With the study of a defect in HSE06 (with r²SCAN+rVV10's lattice and size correction), we obtain for an antimony substitutional on tellurium (SbTe) in orthorhombic GaTeI (#62) a donor ionisation energy EC − ED calculated with HSE06 of 1.97 eV, an acceptor transition level of the defect above the valence band maximum (HSE06) of 0.70 eV and a deepest defect transition level measured from the nearer of the VBM and CBM (HSE06) of 0.70 eV.

With r²SCAN+rVV10, we obtain for trigonal LiSc2PSe2 (#164) a heat of formation of -1.78 eV per atom.

With r²SCAN, we obtain for hexagonal Co5As2 (#185) a magnetic moment per atom of 0.78 μ_B/atom.

In experiments on La2SiO5 (P21/c), the optical gap is 4.94 eV (undoped, indirect Tauc plot, diffuse reflectance). With HSE, we obtain for La2SiO5 (P21/c) a calculated bandgap energy of 6.21 eV.

Calculations on monoclinic Tl2In3Re5O20 (#15) with r²SCAN yield a rigidity modulus of 6 GPa and a modulus of elasticity of 16 GPa.

With r²SCAN+rVV10, we obtain for a neutral niobium vacancy (VNb) in tetragonal NbNi2Pd (#139) a vacancy-induced change in total magnetic moment of 0.00 μB.

With r²SCAN, we obtain for NaMgZnAlTe4 (I-4) a rigidity modulus of 13 GPa and a modulus of elasticity of 34 GPa.

Calculations on a dilute O impurity in trigonal Y4HfN5 (#164) with r²SCAN yield an E_sol(O_N) of -7.19 eV, an E_sol(O_N) at the solubility limit of -0.60 eV and a volume change per O atom substituting for N of -2.1 Å³.

With r²SCAN+rVV10, we obtain for tetragonal CsAgIn4 (#129) a heat of formation of -0.14 eV per atom.

Calculations on monoclinic Li3Sb(OH)6F2 (#12) with r²SCAN+rVV10 yield an average volume per atom of 7.9 Å³/atom.

With r²SCAN, we obtain for tetragonal CsCaAs (#129) a heat of formation of -1.06 eV per atom.

With HSE, we obtain for tetragonal Si2PS4 (#82) an average volume per atom of 38.0 Å³/atom.